Computed values

When one He atom in glassy HfSiO4 (most stable site in a single supercell, center 3.36 Å from the nearest unperturbed host atom, shortest guest–host distance d(He–O) = 3.36 Å) is calculated with r²SCAN on r²SCAN+rVV10 geometries (remark: not checked against measurements; a learned potential made the glass), the solution energy E_sol (gas-phase reference, negative = bound) is -0.01 eV.

We ran RPBE//rev-vdW-DF2 on SiHF on Ni-terminated delta-Ni2Si(100) (axes b < a < c) (remark: the same calculation in rev-vdW-DF2 missed its lab check) and found that its formation energy taking HF(g), SiH4(g) and H2(g) as reference states is -1.81 eV.

When loss of one H atom from adsorbed C2H4 to the surface, forming CH2CH* and H*, on Si-terminated TaSi2(10-12) is calculated with rev-vdW-DF2, the TS C···H distance (bond cleavage) is 1.78 Å, the TS imaginary mode frequency with a frozen slab (absolute value) is 852 1/cm, the total net Bader charge of the adsorbed species in the TS geometry is -1.59 e and the E_ZPE(TS) − E_ZPE(IS) is -0.14 eV.

We ran PBEsol (partly with r²SCAN force constants) + T-matrix and Boltzmann transport on the O vacancy in baddeleyite-type HfO2 (4-fold coordinated O site, defect charge +2, 1e20 defects per cm³, scattering by free carriers not included) (remark: the same calculation in r2SCAN missed its lab check on dopants that give free carriers; the defect's scattering is probably a little low; the host's anharmonic force constants fit less well than usual; a lower structure may have been missed; this charge state may not be the stable one) and found that its average phonon-defect scattering rate at 1.5 THz is 4.9 ns⁻¹, its average phonon-defect scattering rate at 2 THz is 25 ns⁻¹, its average phonon-defect scattering rate at 3 THz is 84 ns⁻¹, its average phonon-defect scattering rate at 4 THz is 78 ns⁻¹, its average phonon-defect scattering rate at 6 THz is 80 ns⁻¹ and its average phonon-defect scattering rate at 8 THz is 130 ns⁻¹.

When tricarbonyl(trimethylenemethane)ruthenium adsorbed on a full inhibitor layer of acetic acid (bound by AcOH + OH* → C2H3O2* + H2O; 3.9 per nm²) on a-Ta2O5 (4.7 OH/nm²) (1.27 nm² surface unit cell) is calculated with optB88-vdW//r²SCAN+rVV10 (remark: not checked against measurements; one patch of a glass that a learned potential made; the slab has a lower form), the E_ads of the molecule (negative = bound) is -1.02 eV.

We ran PBEsol on wurtzite-type GaN with lanthanum substituted on 33.3% of the cation sites (σ = 0, single SQS configuration, Ga32La16N48) (remark: not checked against measurements) and found that its electromechanical coupling factor kt² is 3.4 %.

When an O atom (bonded to 1 In and 2 Ga at 1.84 to 2.04 Å) in amorphous indium gallium oxide with an atomic In:Ga ratio of 1:2 (melt-quench model no. 1, without defects) is calculated with LAK on r²SCAN geometries (remark: such values missed their lab check; a learned potential made the glass), the C_Q(¹⁷O) is 4.30 MHz.

We ran PBEsol ΔSCF on r²SCAN+rVV10 geometries on an O atom (in C10H14IrO4; bonded to C and Ir; O-C 1.28 Å, O-Ir 1.99 Å; one of 2 alike) of the adsorbed product of the step O-H* + Ir(acac)3 → O-Ir(acac)2* + Hacac on hydroxylated α-Al2O3(0001) slab carrying 15.3 bridging OH groups per square nanometer of surface (adsorption density 0.73 nm⁻²) (remark: not checked against measurements; the product may have lower forms) and found that its core-level O 1s binding-energy shift (relative to O bonded to C and Ir in gaseous Ir(acac)3) is -0.64 eV.

When one H2 molecule in amorphous SiO2 (low density) (single-cell bottleneck in a ring containing 9 silicon and 9 oxygen atoms, center-to-nearest-atom distance 2.68 Å in the pristine glass, closest approach 2.52 Å between H and O) is calculated with r²SCAN+rVV10 (remark: not checked against measurements; the glass is a bond-switching model; one of the path's saddles is unconfirmed, so the barrier may be too low), the percolation barrier for permeation through the glass, measured from the free gas is -0.02 eV, the overall diffusion barrier along the optimal minimum-energy path (MEP) through the glass, referenced to the lowest-energy site is 0.10 eV and the ΔE_ZPE for the barrier to permeation is 0.06 eV.

When the step in which adsorbed CH2CHCHCH2 and adsorbed O react to give adsorbed CH2CHCHCH and adsorbed OH on Ru(10-11) is calculated with rev-vdW-DF2 (remark: this method missed its lab check), the activation energy Ea (reference: reactants adsorbed separately) is 1.34 eV.

We ran rev-vdW-DF2 on delta-MoN (space group P6_3mc) (remark: not checked against measurements) and found that its ΔfH at T = 298 K, harmonic, referenced to Mo(s) + N2(g) at p(N2) = 1 bar is -0.573 eV/atom.

We ran r²SCAN+rVV10 on MoCl5 adsorbed on a full inhibitor layer of 1-hexene (bound by BuCHCH2 → C6H11* + ½ H2; 3.4 per nm²) on bare tungsten(110) (1.48 nm² surface unit cell) (remark: not checked against measurements; it binds more strongly between the inhibitors; the adsorbed precursor is ionized, so this holds only at about one per cell) and found that its E_ads of the molecule (negative = bound) is -2.31 eV.

When a germanium atom occupying a nitrogen lattice site (GeN) in β-Si3N4 (charge -2, spin 1/2, on the N site with 3 Si at a mean 1.74 Å, about Cs symmetry, nucleus: Si with 3 N at 1.77 to 1.83 Å and 1 Ge at 2.19 Å, with the most spin) is calculated with PBEsol on HSE06 geometries (remark: this charge is never the stable one), the net spin within the atom's Voronoi cell is 0.289 electrons.

When the Ar–Ru pair (neutral atoms, isolated) (lowest electronic state found, unrestricted calculation) is calculated with scalar-relativistic CCSD(T) (remark: less sure, as one determinant describes the pair poorly; unlike r2SCAN's), the number of spin-up minus spin-down electrons with the atoms 2.2 Å apart is 2.

When gaseous GeH(OH)3 (name: trihydroxygermane) is calculated with binary-encounter-Bethe (BEB) theory on Hartree-Fock orbitals with an ωB97M-V threshold (remark: not checked against measurements), the electron-impact ionisation rate coefficient for Maxwellian electrons at kT = 2 eV is 6.2e-17 m³/s, the electron-impact ionisation rate coefficient for Maxwellian electrons at kT = 3 eV is 7.4e-16 m³/s, the electron-impact ionisation rate coefficient for Maxwellian electrons at kT = 5 eV is 6.6e-15 m³/s and the electron-impact ionisation rate coefficient for Maxwellian electrons at kT = 10 eV is 4.3e-14 m³/s.

When gaseous WOBr4 (name: tetrabromooxotungsten) is calculated with ωB97M-V without VV10//ωB97X-D3(BJ) (remark: not checked against measurements), the mean static electronic polarizability volume α′ is 20.6 Å³.

When H at the Σ17 (530)[001] STGB in bcc Mo (energetically preferred interstitial position, 0.87 nm² of boundary area per solute atom) is calculated with r²SCAN (remark: this method missed its lab check), the E_seg vs. interstitial solute in bulk Mo (E_seg < 0: segregation favored) is -0.81 eV.

When gaseous Cu(OMe)2 (name: dimethoxocopper) is calculated with binary-encounter-Bethe (BEB) theory on Hartree-Fock orbitals with an ωB97M-V threshold (remark: not checked against measurements; its ionization threshold is unsure; Hartree-Fock's electronic state may differ from DFT's), the electron-impact ionisation rate coefficient for Maxwellian electrons at kT = 2 eV is 2.4e-16 m³/s, the electron-impact ionisation rate coefficient for Maxwellian electrons at kT = 3 eV is 1.9e-15 m³/s, the electron-impact ionisation rate coefficient for Maxwellian electrons at kT = 5 eV is 1.2e-14 m³/s and the electron-impact ionisation rate coefficient for Maxwellian electrons at kT = 10 eV is 6.9e-14 m³/s.

We ran HSE06 + transition-state theory with a kT/h prefactor on a regular O atom near the interface of amorphous SiO2 on amorphous InGaZnO4 (3.3 Å into the amorphous InGaZnO4 from interface 1, total charge +1, reaction: O-H → H on another O, sought towards the channel's middle) (remark: one path at one site in one model; may include a change elsewhere in the stack; not checked against measurements) and found that its log₁₀ of the forward reaction rate (s⁻¹) including zero-point energy at 125 °C is 10.5 and its log₁₀ of the forward reaction rate (s⁻¹) including zero-point energy at 400 °C is 11.7.

We ran HSE06 on r²SCAN geometries on an In atom (bonded to 5 O; 3.40 Å from the defect) at an O vacancy holding one H (charge +1; as H on metal; the missing O was bonded to 2 In, 1 Ga and 1 Zn; nearest metals Zn at 1.8 Å, In at 2.0 Å, In at 2.1 Å, Ga at 2.8 Å and Ga at 3.5 Å) in amorphous oxide with a metal composition of In:Ga:Zn = 3:1:2 (remark: such values missed their lab check, which had only other elements; a learned potential made the glass) and found that its ¹¹⁵In NQCC (C_Q) is -284 MHz.

We ran r²SCAN on HSE06 geometries on a silicon monovacancy (VSi) in zinc-blende Si0.5Ge0.5 (an ordered alloy, charge +1, spin 1/2, about C3v symmetry, nucleus: Ge with 3 Si at 2.41 Å, with the most spin) (remark: sensitive to the k-mesh) and found that its net spin within the atom's Voronoi cell is 0.401 electrons.

We ran PBEsol (partly with r²SCAN force constants) + T-matrix and Boltzmann transport on the O vacancy in monoclinic ZrO2 (3-fold O site, q = +2, no phonon-carrier scattering, isotropic average) (remark: the same calculation in r2SCAN missed its lab check on dopants that give free carriers; the defect's scattering is probably a little low; the host's anharmonic force constants fit less well than usual; a lower structure may have been missed; this charge state may not be the stable one) and found that its lattice thermal conductivity at room temperature for a defect concentration of 1 × 10¹⁷ cm⁻³ is 10.7 W m-1 K-1, its lattice thermal conductivity at room temperature for a defect concentration of 1 × 10¹⁸ cm⁻³ is 10.7 W m-1 K-1, its κL at room temperature with 1 × 10¹⁹ defects/cm³ is 10.5 W m-1 K-1, its kph (300 K, defect conc. 1e20 cm⁻³) is 9.07 W m-1 K-1 and its lattice thermal conductivity at room temperature for a defect concentration of 1 × 10²¹ cm⁻³ is 5.28 W m-1 K-1.

When N diffusion along the Σ7 (321)[-111] symmetric tilt grain boundary in fcc Rh is calculated with r²SCAN (remark: this method missed its lab check), the Arrhenius activation energy for diffusion along [-111], including any point-defect formation term is 0.74 eV, the Arrhenius activation energy for diffusion along [1-45], including any point-defect formation term is 0.87 eV, the activation energy in the easiest direction minus the bulk value is -0.49 eV and the lowest grain-boundary diffusion activation energy relative to bulk, including the segregation energy is -1.44 eV.

When the aqueous cleavage of the Si-H bond of Si-H on the dimer of a nine-atom cage cut from Si(100) and capped with H (a cluster model of silicon) by HF (3 additional explicit water molecules, 1 M etchant, direct pathway without adduct formation) is calculated with PBE0-D3(BJ)/SMD//B3LYP-D4 (remark: this method missed its lab check), the Gibbs free energy barrier at 25 °C (largest rise from the reactants or any preceding minimum) is 114.2 kJ/mol and the log10 k (Eyring, per bond, k in s⁻¹, 25 °C, 1 M etchant) is -7.2.

When SiH2Cl(a) → SiHCl(a) + H(a) on the Cu(111) facet is calculated with optB88-vdW//rev-vdW-DF2 (remark: the same calculation in rev-vdW-DF2 missed its lab check), the energy barrier for the surface reaction from the adsorbed initial state is 0.34 eV.

When Nd-doped polar orthorhombic Hf0.5Zr0.5O2 (Pca2₁) with Nd on 12.5% of cation sites and charge-compensating vacancies on 3.12% of O sites (zero stress, single Hf14Zr14Nd4O62 SQS, homogeneous polarization switching via Pbcm, O ions crossing the cation planes) is calculated with r²SCAN (remark: the same calculation in r2SCAN+rVV10 missed its lab check; real films switch at far lower fields), the intrinsic Ec from the steepest slope of the path (forward) is 20.0 MV/cm and the intrinsic coercive field from the maximum slope of the switching path, backward is 31.1 MV/cm.

We ran PBEsol on r²SCAN+rVV10 geometries on a freestanding GaN thin film with (11-20) orientation and 16 cation layers derived from the wurtzite structure (P63mc) (zero adsorbate coverage) (remark: not checked against measurements) and found that its E_surf (mean of both faces) is 1.86 J m-2, its relative energy (bulk P63mc wurtzite taken as zero) is 208.0 meV per cation and its size of the vacuum-level shift from one face to the other is 0.00 eV.

When Ir substituted at the Ta position in non-crystalline Ta39Al14N47 (unweighted average over sites) is calculated with r²SCAN (remark: not checked against measurements; a learned potential made the glass), the substitutional formation energy referenced to bulk Ir and bulk Ta is 2.21 eV.

We ran binary-encounter-Bethe (BEB) theory on Hartree-Fock orbitals with an ωB97M-V threshold on gaseous AlH2(nBu) (name: butyldihydridoaluminium) (remark: not checked against measurements) and found that its σ_ion (total, electron impact, 70 eV) is 14.5 Å², its σ_ion (total, electron impact, 100 eV) is 13.9 Å², its σ_ion (total, electron impact, 200 eV) is 10.7 Å², its σ_ion (total, electron impact, 500 eV) is 6.15 Å² and its σ_ion (total, electron impact, 1000 eV) is 3.70 Å².

We ran scalar-relativistic PBE0 on the Nb–Cs pair (neutral atoms, isolated) (lowest electronic state found, unrestricted calculation) (remark: unlike r2SCAN's) and found that its number of spin-up minus spin-down electrons with the atoms 2.2 Å apart is 4.

We ran HSE06 (relaxed in HSE06) on N on O's site in amorphous In-Ga-Zn oxide (In:Ga:Zn = 5:1:6) (at an O site originally bonded to Zn at 2.02 Å, Zn at 2.03 Å, In at 2.17 Å, In at 2.19 Å) (remark: a learned potential made the glass; not checked against measurements, and a related check on crystals missed; one site in one model) and found that its (+/0) level's depth below the conduction band minimum is 0.43 eV, its (0/−) level's depth below the conduction band minimum is 0.37 eV, its (+/−) level relative to the valence band maximum is 1.77 eV, its (+/0) level relative to the valence band maximum is 1.74 eV and its (0/−) level relative to the valence band maximum is 1.80 eV.

When the ligand exchange reaction [Fe(H2O)6]²⁺ + C3H4N2 → [Fe(C3H4N2)(H2O)5]²⁺ + H2O in water (ligand, in any protonation state: imidazole) is calculated with LC-ωPBE-D3(BJ)/SMD//B3LYP-D4 with no outer waters (remark: the same calculation in ωB97M-V/SMD missed its lab check; the method's mean absolute error on like measurements is 8.8 log units), the binding constant expressed as log10 K at 25 °C is 3.8.